DFT results

Ge1 Si3 in P-4m2, I_Ge, chemically ordered alloy
functional: r2SCAN with HSE06 band edges
remark: a charge may not be stable; such peaks were too low in GaN; this method missed its lab check on levels
emission peak if radiative (electron capture at charge +2): 0.61 eV

bare Mo(110) versus amorphous SiO2 with 4.1 OH per nm², initial uptake of MoCl5 after the inhibitor trimethoxy(phenyl)silane (100 Pa; a layer with a one-molecule gap in each cell wherever it stays), precursor at 10 Pa
functional: transition-state theory on rev-vdW-DF2//r2SCAN+rVV10 (no better than guessing on published processes)
remark: this method missed its lab check on sticking probabilities; first steps on ideal surfaces, not a film's selectivity; one patch of a glass that a learned potential made; the slab has a lower form; this approach missed its lab check on selectivity; uptake on Mo(110) may be too high; uptake on SiO2 may be too low
log10 of the uptake rate on Mo(110) over that on SiO2 (250 °C): 2.0
log10 of the uptake rate on Mo(110) over that on SiO2 (400 °C): 2.5
log10 of the uptake rate on Mo(110) over that on SiO2 (550 °C): 2.8

Si(111) covered by 1 ML H (one per top Si atom), removal of one surface atom as SiH(g), surface area of 1.15 nm² per cell
functional: rev-vdW-DF2//r2SCAN+rVV10
remark: not checked against measurements; an upper bound
removal energy (at the easiest site found, with any ligands taken from the surface): 6.39 eV

metal-insulator-metal stack (amorphous Al2O3, Mo(110) electrodes, O excess of 6.2 atoms/nm²), O atom (bonded to 3 Al at 1.72 to 1.82 Å; 2.4 Å from the defect's centre; 3.5 Å into the amorphous Al2O3 from the electrode's outer plane) at an O vacancy (3.9 Å into the amorphous Al2O3 from the electrode's outer plane) in a stack
functional: LAK ΔSCF on r2SCAN geometries
remark: atoms' shifts narrowly missed their lab check; one small model of the interface; the stack has a lower, rebuilt form; includes a wider rearrangement of the stack; the oxide's binding energies are probably too high
core-level O 1s binding energy (from the Fermi level, calibrated to one measured line): 532.73 eV

m-hafnium(IV) oxide, v_O, charge -1, spin 1/2, on the O site with 4 Hf at a mean 2.20 Å, about C1 symmetry, nucleus: O with 3 Hf at 2.02 to 2.10 Å, 2.08 Å from the atom with the most spin
functional: r2SCAN on HSE06 geometries
quadrupole coupling eQVzz/h of ¹⁷O: 0.81 MHz
net spin on the atom (in its Voronoi cell): 0.048 electrons

α-cristobalite SiO2(101) with 4.9 single silanols per nm², reaction O-HfCl3* + iPrOH → O-HfCl2(OiPr)* + HCl (co-reactant's ligand exchange; following O-H* + HfCl4 → O-HfCl3* + HCl; the grafted Hf is bonded to one O and one OH of the surface), 1.63 nm² cell
functional: RPBE//r2SCAN+rVV10
remark: not checked against measurements
adsorption energy before reaction (negative if bound): -0.30 eV
reaction energy (from the separated reactants to the separated products): 0.32 eV
reaction energy (from the separated reactants to the separated products, at the best site found): 0.17 eV
reaction energy (from the separated reactants to the adsorbed products, before desorption): 0.30 eV
desorption energy of the gaseous product: 0.02 eV

amorphous Al2O3 with no terminating surface groups, reaction MoF6 → MoF5* + F*, lateral cell area 1.11 nm², under 10 Pa of gas
functional: transition-state theory on HSE06-D3(BJ)//r2SCAN+rVV10
remark: r2SCAN+rVV10 missed its lab check on sticking probabilities; a higher saddle may lie on the way; one patch of a glass that a learned potential made; the adsorbed molecule has a nearly broken bond; the product can fall back, so it assumes a further step that takes 1 s
log10 of the net rate per site in s⁻¹, ignoring competing reactions (150 °C): 2.4
log10 of the net rate per site in s⁻¹, ignoring competing reactions (250 °C): 2.2
log10 of the net rate per site in s⁻¹, ignoring competing reactions (350 °C): 2.1
log10 of the net rate per site in s⁻¹, ignoring competing reactions (450 °C): 2.1

amorphous TiO2 with 4.1×10¹⁴ OH/cm², tricarbonyl(trimethylenemethane)ruthenium adsorbed on a full inhibitor layer of acetylacetone (enol) (bound by Hacac + OH* → C5H7O2* + H2O; 2.0 per nm²), less one molecule per cell,, A = 1.46 nm² per cell
functional: transition-state theory on HSE06-D3(BJ)//r2SCAN+rVV10
remark: not checked against measurements; one patch of a glass that a learned potential made; with estimated vibrations
Arrhenius activation energy of molecular desorption (250 °C): 0.76 eV
log10 of the rate constant of molecular desorption in s⁻¹ (150 °C): 8.4
log10 of the rate constant of molecular desorption in s⁻¹ (250 °C): 10.2
log10 of the rate constant of molecular desorption in s⁻¹ (350 °C): 11.4

amorphous InGaZnO4 of low density (5.53 g/cm³), Ga atom (bonded to 4 O; 3.25 Å from the defect) at interstitial H (charge -1; as H on metal; nearest metals In at 1.8 Å, In at 2.3 Å, Ga at 3.2 Å, Zn at 3.5 Å and Ga at 3.5 Å)
functional: HSE06 on r2SCAN geometries
remark: such values missed their lab check; a learned potential made the glass; usually not the lowest form at this charge
quadrupole coupling C_Q of ⁷¹Ga: -12.8 MHz

layered hexagonal Al0.75Sc0.25N with Si donors on 12.5% of the cation sublattice and compensating metal-site vacancies on 4.17% of it, flat layers imposed, relaxed lattice parameters and positions (zero stress), one Al28Sc12Si6N48 SQS, no configurational averaging
functional: DFT (LDA)
remark: the same calculation in HSE06 missed its lab check
calculated band gap (counting any defect levels): 1.96 eV

W(110) (clean surface), reaction AlEt3 → AlEt2* + Et* (AlEt3 = triethylaluminium), A = 1.13 nm² per cell
functional: r2SCAN+rVV10
remark: this method missed its lab check on barriers; a lower path may exist; the saddle may be that of another motion
transition-state energy (relative to the separated reactants): -2.72 eV
largest barrier from a minimum on the path itself: 0.16 eV

polar o-phase ZrO2 with Si replacing 12.5% of the cations plane by plane, in adjacent cation planes normal to its a axis, zero stress, Zr28Si4O64 supercell, single domain, axis 1 ∥ long axis, axis 3 ∥ P (fluorite reference)
functional: DFT-HSE06
remark: not checked against measurements; functionals disagree widely
piezoelectric constant e33: -1.14 C/m²

gas-phase dissociation MgCl(OEt) → MgCl + OEt
functional: PBE0-D3(BJ)//ωB97X-D3(BJ)
remark: not checked against measurements; a structure keeps a stray imaginary mode
bond dissociation energy at 0 K: 3.72 eV

Heusler Rh2CuSn, orientation-averaged, single crystal, diffuse surface scattering (p = 0)
functional: RPBE + a Boltzmann size-effect model
remark: not checked against measurements; its bulk resistivity comes from a calculation that missed its lab check
square-wire resistivity at 295 K (5 nm wide): 33.7 μΩ cm
square-wire resistivity at 295 K (10 nm wide): 19.9 μΩ cm
square-wire resistivity at 295 K (20 nm wide): 12.8 μΩ cm
square-wire resistivity at 295 K (50 nm wide): 8.29 μΩ cm

In-Ga-Zn oxide (amorphous, 5:1:3 metal atomic ratio), O atom (bonded to 2 In and 2 Zn; 3.62 Å from the defect) at interstitial H (charge +1; as a hydroxyl; nearest metals Zn at 2.3 Å, In at 2.6 Å, In at 2.7 Å, In at 2.8 Å and In at 2.9 Å)
functional: DFT-r2SCAN
remark: such values missed their lab check; a learned potential made the glass
quadrupole coupling C_Q of ¹⁷O: 2.26 MHz
field-gradient asymmetry η: 0.35

In-Ga-Zn oxide (amorphous, 5:1:6 metal atomic ratio), Zn atom (bonded to 4 O; 2.77 Å from the defect) at interstitial H (charge +1; as a hydroxyl; nearest metals Zn at 2.6 Å, Ga at 2.7 Å, Zn at 2.8 Å, Zn at 2.8 Å and In at 2.9 Å)
functional: DFT-r2SCAN
remark: such values missed their lab check; a learned potential made the glass
quadrupole coupling C_Q of ⁶⁷Zn: 30.1 MHz
field-gradient asymmetry η: 0.56

CoSi2 in Fm-3m, Au migration by the vacancy mechanism, on Si's site, paired with a vacancy of Si
functional: optB86b-vdW on r2SCAN geometries
remark: not checked against measurements; activation energies built on it missed their lab check
migration barrier (in all three dimensions): 1.22 eV
top of the highest hop in which the guest moves (above the lowest guest-vacancy pair): 1.22 eV

boron nitride in F-43m, (111)[11-2] shear loading, all other σij = 0
functional: HSE06 on r2SCAN geometries
remark: on a coarse k-mesh that may miss the band edges
band gap (at r2SCAN's highest stress): 1.99 eV

AlSb in F-43m, interstitial Co, with the pure elements as reservoirs
functional: DFT-HSE06
remark: a lower state may be missing; a hybrid suits this metal reservoir poorly; not checked against measurements
formation energy with Fermi level in mid gap: 0.95 eV
most stable charge with Fermi level in mid gap: 1 e
formation energy with Fermi level at valence band top (charge +1): 0.07 eV
formation energy with Fermi level at valence band top (charge 0): 1.36 eV

Si0.5Ge0.5(100), with OH on each dimer's Si and H on its Ge, on alternate sides of the row, surface Si atom (bonded to O, Si and 2 Ge; 1.6 Å below the surface's top heavy atom; one of 2 alike)
functional: HSE06 ΔSCF on r2SCAN+rVV10 geometries
remark: one random arrangement of the alloy
core-level Si 2p3/2 binding energy (from the vacuum level, calibrated to one measured line): 104.62 eV
core-level Si 2p3/2 binding-energy shift (relative to the substrate's own line): 0.88 eV

polar orthorhombic (Pca21) Hf0.5Zr0.5O2 with uncompensated vacancies on 1.56% of the O sites, (001) film at -2% biaxial strain, one quasi-random Hf16Zr16O63 cell
functional: DFT-r2SCAN
remark: not checked against measurements
mean static permittivity (at fixed strain): 22.0
static permittivity normal to the film (at fixed strain): 23.6
mean optical permittivity: 5.07
static permittivity along the long axis a (at fixed strain): 19.3
static permittivity along b (at fixed strain): 23.1
static permittivity along the polar axis c (at fixed strain): 23.6

titanium-doped tetragonal-phase HfO2 (P42/nmc), doping level 12.5% of cation sites, film constrained in plane to the (001) net of the polar phase, biaxially strained by -2%, own lowest-energy orientation, alloy modeled by one Hf28Ti4O64 SQS
functional: DFT-PBEsol
remark: not checked against measurements; the tetragonal cell is distorted, and is tetragonal only on average
mean optical permittivity: 5.31

gaseous GeMe(OMe)3, name: trimethoxy(methyl)germane
functional: B2GP-PLYP-D3(BJ)//ωB97X-D3(BJ)
remark: not checked against measurements; the ion is at best metastable
adiabatic electron affinity: -0.49 eV
anion vertical detachment energy: 1.63 eV

bilayer of H-WSTe (S-W-Te from the bottom) on WSe2 with its upper layer shifted 1/6 of the cell's long diagonal from AbA AcA stacking, sites lettered from the bottom, anions in capitals, strained to a common lattice, AbA BaB is at 1/3
functional: r2SCAN+rVV10
remark: not checked against measurements
energy relative to AbA BaB stacking: 46.25 meV per unit cell
interlayer spacing between the facing atomic planes: 3.504 Å
electrostatic potential step (vacuum above minus below): 1415.2 mV

the reaction MoF5* + Al* → MoF4* + AlF* on Mo(110)
functional: RPBE//rev-vdW-DF2
remark: only an estimate, as no saddle converged
activation barrier from the separately adsorbed reactants: 0.53 eV

amorphous ternary oxide containing indium and zinc in a mole ratio of 1 to 3, O atom (neighbours Zn at 1.86 Å (which has 4 O), Zn at 1.88 Å (3 O), Zn at 1.94 Å (4 O); 3.07 Å from the defect) at an O vacancy (charge +1; the missing O was bonded to 4 Zn; nearest metals Zn at 1.7 Å, Zn at 2.0 Å, Zn at 2.4 Å, Zn at 2.5 Å and Zn at 3.4 Å)
functional: LAK on r2SCAN geometries
remark: a learned potential made the glass; this form is never the stable one in HSE06
net s spin on the atom (in its PAW sphere): 0.005 electrons
net p spin on the atom (in its PAW sphere): 0.057 electrons

amorphous In-Ga-Zn oxide (In:Ga:Zn = 1:3:6), O atom (bonded to 1 In, 1 Ga and 1 Zn; 2.96 Å from the defect) at interstitial H (charge -1; as a hydroxyl; nearest metals Ga at 2.3 Å, Zn at 2.4 Å, Zn at 2.5 Å, Zn at 2.6 Å and Zn at 2.6 Å)
functional: LAK on r2SCAN geometries
remark: such values missed their lab check; a learned potential made the glass; metals trap two of the electrons, and in HSE06 such forms are almost never as stable as charge +1; includes a lasting rearrangement of the glass
quadrupole coupling C_Q of ¹⁷O: 6.28 MHz

fcc Ir(111)/F/fcc Ir(111) junction with 3.5 F atoms per nm², lower layer first, close-packed directions parallel, aligned electrodes
functional: RPBE
remark: the same calculation in r2SCAN missed its lab check; an idealized interface
work of separation (at the weakest cut): 2.86 J/m²

Sc-doped wurtzite GaN with Sc on 16.7% of cation sites, (0001) layer biaxially strained by +3%, one Ga40Sc8N48 quasirandom cell, no configurational averaging
functional: DFT-r2SCAN
remark: not checked against measurements
longitudinal sound speed along c at open circuit: 7.18 km/s

N on O's site in amorphous Ga-Zn oxide (Ga:Zn = 5:1), at an O site originally bonded to Ga at 1.81 Å, Ga at 1.84 Å, Zn at 2.08 Å, Fermi level at the conduction band minimum, against ½N2 and ½O2
functional: DFT-HSE06
remark: a learned potential made the glass; not checked against measurements, and a related check on crystals missed; one site in one model
formation energy (charge +1): 6.53 eV
formation energy (charge -1): 3.24 eV

La,Ce-codoped polar orthorhombic (Pca2_1) Hf0.5Zr0.5O2 with La on 6.25% and Ce on 3.12% of the cation sites and compensating vacancies on 1.56% of the O sites, relaxed lattice parameters and positions (zero stress), one Zr15Hf14La2CeO63 SQS, no configurational averaging
functional: DFT-PBEsol
remark: not checked against measurements
mean optical permittivity: 5.38

a Si dangling bond (backed by three N) near the interface of Si3N4 on the polar faces of GaN, 1.0 Å into the amorphous Si3N4 from interface 2, the N face, (000-1), of GaN against Si3N4, total charge 0, reaction: Si• + H2 → Si-H + H
functional: HISS
remark: one path at one site in one model; the products have a lower arrangement; not checked against measurements
reverse barrier: 0.17 eV
reaction energy (final less initial state): 0.40 eV